Calculated properties

* clean GaP(110), etch step (*F)(*PF)GaF2 → the surface without it + GaF3(g) (GaF3 leaving; once the site has reacted with 3 F2), A = 1.25 nm² per surface cell: HSE06-D3(BJ)//r²SCAN+rVV10 (remark: not checked against measurements; it's only for a move to another site; the saddle may be that of another motion) activation barrier 0.57 eV, reverse barrier (from the adsorbed products) 0.61 eV, overall barrier (largest rise from any state to a later one, desorption included) 1.91 eV
* Si(110) with all other surface sites terminated by H, reaction Ge2H5* + H* → GeH2* + GeH4(g) (elimination from an adsorbed fragment; the group's GeH3 leaves with the other site's H, and its Ge atom bonds to that site) at two bonded surface atoms (Ge-Ge2H5 and Ge-H), lateral cell size 1.25 nm²: HSE06-D3(BJ)//r²SCAN+rVV10 with a CCSD(T) cluster correction (remark: not checked against measurements; the saddle may be that of another motion) activation barrier (largest rise from a minimum to a saddle) 2.52 eV, reverse barrier (largest rise from a minimum to a saddle) 0.89 eV
* α-cristobalite SiO₂ (101) slab, NH₂ coverage 4.9 nm⁻², etch step (*O)2Si(OH)2 + H2O(g) → (*O)Si(OH)3 + *OH (H2O breaking the Si-O back bond; once the site has reacted with 1 H2O), 1.63 nm² slab model: HSE06-D3(BJ)//r²SCAN+rVV10 with a CCSD(T) cluster correction (remark: r2SCAN+rVV10 missed its lab check on barriers; the surface is metastable, as it has a lower form) activation barrier (from the adsorbed state) 1.67 eV, transition-state energy (relative to the separated reactants) 1.20 eV, reverse barrier 1.04 eV
* hydrogen-terminated silicon (110) with one Si-H bond per top-layer atom, etch step (*Si)(*SiH)2SiI + HI(g) → (*Si)(*SiH)SiI2 + *SiH2 (HI breaking the Si-Si chain bond), 1.25 nm² slab model: RPBE//r²SCAN+rVV10 (remark: r2SCAN+rVV10 missed its lab check on barriers; no saddle was found) activation barrier (from the adsorbed state) 2.21 eV